Computed values

The band of the scissor of SH2 bonded to Zn (4 modes per cell) on ZnS(110) (B3 structure) with a partially dissociated H2S layer (1:1 with surface Zn, one-third present as SH + H) (1.2 nm² cell) was studied in rev-vdW-DF2 (remark: not checked against measurements), where its out-of-plane IR intensity per cell equals 3.0 km/mol.

Tricarbonyl(cycloheptatriene)molybdenum adsorbed on methylated amorphous SiO2 as a model for SiOCH, with 2.8 Si–CH3 nm⁻² and 1.4 OH nm⁻² (1.45 nm² cell) was studied in HSE06-D3(BJ)//r²SCAN+rVV10 (remark: not checked against measurements; one patch of a glass that a learned potential made; the slab may have a lower form), where its E_ads of the molecule (negative = bound) equals -0.90 eV.